DFT results

formula & space group & case & method & enthalpy of formation [eV atom⁻¹] & experiment \\
\hline
Zr$_3$Cu$_2$In & P4/mmm, #123 & - & BEEF-vdW & -0.17 & - \\
pyrite-type ruthenia & - & - & r2SCAN meta-GGA & -1.16 & RuO2 (tetragonal, P42/mnm): formation enthalpy -305 kJ/mol (298 K) \\
Y2CuInC & P4/mmm & - & DFT (PBEsol) & -0.28 & - \\
ordered Co$_3$Al$_{0.5}$Ga$_{0.5}$ & P4/nmm, #129 & superlattice with 2/2 periodicity & MACE-MPA-0 (machine-learned potential) & -0.15 & - \\